Calculated properties

1. aqueous cleavage of the As-O bond of As(OH)2-OAs(OH)2 (a cluster model of the native oxide of a III-V compound of As) by OH⁻, associative attack at 1 molar etchant, with 3 more water molecules included explicitly: ωB97M-V/SMD//B3LYP-D4 (remark: this method missed its lab check; no saddle was found, so a constrained structure stands in for it) second-step (As–O bond scission) transition-state electronic energy relative to the reactants at infinite separation -26.7 kJ/mol
2. SiO2(101) (α-cristobalite, 4.9 single silanols/nm²), band of the O-H stretch of hydrogen-bonded OH bonded to Si (the 3rd highest in wavenumber of 4 such; one mode per cell) at the reacting site before the step Si-O-H* + HfCl4 → Si-O-HfCl3* + HCl (earlier: SiCl4 binds at O-H and loses Cl as HCl, then H2O replaces the grafted group's Cl with OH, releasing HCl (three times)), 1.6 nm² surface cell: PBEsol (remark: not checked against measurements; rough, from few k-points) integrated IR absorption intensity per cell, summed over both in-plane polarisations 1500 km/mol
3. amorphous indium gallium zinc oxide with an atomic ratio of In:Ga:Zn = 4:2:3, O atom (neighbours Zn at 2.05 Å (which has 4 O), Zn at 2.10 Å (4 O), In at 2.13 Å (3 O), In at 2.16 Å (5 O); 3.5 Å from the defect) at an O vacancy holding one H (charge 0; as H on metal; the missing O was bonded to 3 In and 1 Zn; nearest metals In at 1.9 Å, In at 2.4 Å, Zn at 2.5 Å, In at 2.6 Å and Zn at 3.6 Å): LAK on r2SCAN geometries (remark: not checked against measurements; a learned potential made the glass; it may ionize in a larger cell; this form is never the stable one in HSE06) A_iso(¹⁷O) -57.9 MHz, principal ¹⁷O HFCC (smallest in magnitude) -46.8 MHz, principal ¹⁷O hyperfine coupling constant of intermediate magnitude -47.5 MHz, largest-magnitude ¹⁷O A-tensor principal component -79.5 MHz
4. wurtzite AlN, pair made of Al-site Ga and an Al-site vacancy (Ga(Al)–V(Al)), charge 0, spin 3/2, about Cs symmetry, nucleus: Al with 4 N at 1.86 to 1.89 Å, 1.86 Å from the atom with the most spin, mean of 2 alike, the lower in isotropic coupling's size of 2 such: PBEsol on HSE06 geometries e²qQ/h of ²⁷Al -2.99 MHz, net spin within the atom's Voronoi cell 0.002 electrons
5. monoclinic HfO2 [P21/c], Nb on Hf's site next to a vacancy of O, charge -2, spin 1/2, on the O site with 4 Hf at a mean 2.20 Å, about C1 symmetry, nucleus: O with 2 Hf at 2.01 to 2.02 Å and 1 Nb at 2.08 Å, 2.08 Å from the atom with the most spin: r2SCAN on HSE06 geometries (remark: the sign means little, as η is near 1) eQV_zz/h at the ¹⁷O nucleus -0.95 MHz
6. wurtzite GaN [P63mc], pair made of Ga-site Mn and N-site S (Mn(Ga)–S(N)), charge 0, spin 5/2, about Cs symmetry, nucleus: Ga with 4 N at 1.91 to 1.97 Å, 3.3 Å from the atom with the most spin: HSE06 (remark: the isotropic part lacks core polarization) gallium-69 contact hyperfine constant 9.12 MHz, anisotropic part (A∥ − a_iso)/2 of the ⁶⁹Ga hyperfine interaction 0.76 MHz
7. HfZrO4 [Pc], pair made of Zr-site La and Hf-site Ta (La(Zr)–Ta(Hf)), polar orthorhombic phase, Hf and Zr in alternate (001) planes, charge +1, spin 1/2, about C1 symmetry, nucleus: Zr with 7 O at 2.02 to 2.27 Å, 2.12 Å from the atom with the most spin: r2SCAN on HSE06 geometries (remark: a lower, rearranged state exists; the isotropic part lacks core polarization; in a test radical the isotropic part was over 25% off the all-electron value) ⁹¹Zr dipolar hyperfine term T (A∥ = a_iso + 2T) -0.88 MHz
8. θ-Al2O3, O-site vacancy (V(O)), 3-coordinate O site, mean O–Al bond length 1.83 Å, spin-only moments 1 μB (charge +1) and 0 μB (charge 0), charge 0 in a higher-lying local minimum: r²SCAN (remark: one charge is never the lowest (negative U); such values missed their lab check) reorganization energy in charge state +1, from the optimized geometry of charge state 0 1.57 eV, dimensionless Huang–Rhys coupling constant S for the defect relaxing in charge state +1 from its charge 0 geometry 29, effective vibrational quantum ħΩ at charge +1 along the generalized coordinate Q between charge states +1 and 0 47 meV, reorganization energy in charge state 0, from the optimized geometry of charge state +1 1.51 eV, dimensionless Huang–Rhys coupling constant S for the defect relaxing in charge state 0 from its charge +1 geometry 27, effective vibrational quantum ħΩ at charge 0 along the generalized coordinate Q between charge states +1 and 0 48 meV
9. InGaZnO4 [P2/m], interstitial F next to interstitial F, with its cations ordered, net spin 1 μB at charge -1 and 0 μB at charge -2, in a metastable form at charge -2: HSE06 (remark: one charge is never the lowest (negative U); such barriers missed their lab check, and real ones can be far lower) ΔE_b for electron capture, q = -1 (classical, from potential energy curves along the configuration coordinate) 0.00 eV, Marcus barrier for electron capture in charge state -1 0.00 eV, classical h⁺ capture barrier (CCD curve crossing, q_initial = -2) 0.28 eV, Marcus barrier height for hole trapping at the defect with charge -2 0.11 eV
10. reaction Ir(MeCp)(chd)* → Ir(cyclo[C(CH2)CHCHCHCH])(chd)* + H* on Ir(211) precovered with 7.7 NH per nm², 1.82 nm² cell, chd: 1,3-cyclohexadiene: r2SCAN+rVV10//rev-vdW-DF2 (remark: the same calculation in rev-vdW-DF2 missed its lab check on clean surfaces' barriers; an adsorbate's ring lies on the surface, and has nearly left its metal) intrinsic activation energy of the surface step, from the adsorbed reactant 0.90 eV
11. monoclinic ZrO2 [P21/c], Pd on Zr's site, net spin 1 μB at charge -1 and 0 μB at charge -2, in a metastable form at charge -1: HSE06 + one-dimensional multiphonon theory (remark: the carrier changes its orbital on the way; the host also self-traps holes; from an extrapolated curve; other routes probably dominate; such values missed their lab check badly, and real capture can be far faster) direct multiphonon-emission cross section for valence-band hole capture at 300 K, q = -2 1.1e-16 cm², direct multiphonon-emission cross section for valence-band hole capture at 150 K, q = -2 7.3e-17 cm², direct multiphonon-emission cross section for valence-band hole capture at 450 K, q = -2 1.8e-16 cm², direct multiphonon rate coefficient for hole capture at T = 300 K into the defect with initial charge q = -2 6.9e-10 cm³/s, thermal activation energy of σ_p near 300 K, hole capture by the defect in charge state -2 0.03 eV
12. amorphous GaZnO_x (Ga/Zn = 2/1), Zn atom (neighbours O at 1.98, 2.00, 2.11, 2.24, 2.29 and 2.47 Å; nearest metal Zn at 2.87 Å), defect-free, melt-quenched sample 3: HSE06 ΔSCF on r2SCAN geometries (remark: not checked against measurements; a learned potential made the glass) E_B(Zn 2p) − ⟨E_B(Zn 2p, defect-free film)⟩ 0.08 eV